Cl_i point defect near the interface of a-Al2O3 on a-InGa3Zn2O8 (1.3 Å into the amorphous InGa3Zn2O8 from interface 2, bonded to 1 Ga + 1 In + 1 Zn at charge +1, bonded to 1 Ga + 1 Zn at charge -1) was studied in HSE06 (remark: one site in one model; a metastable level; includes a wider rearrangement of the stack; the defect moves or rebonds away from this site; this method missed its lab check), where its transition level above valence band of amorphous InGa3Zn2O8 (0/-1) equals 1.17 eV, its transition level below conduction band of amorphous InGa3Zn2O8 (0/-1) equals 1.69 eV, its transition level above valence band of amorphous Al2O3 (0/-1) equals 0.78 eV and its transition level below conduction band of amorphous Al2O3 (0/-1) equals 4.65 eV.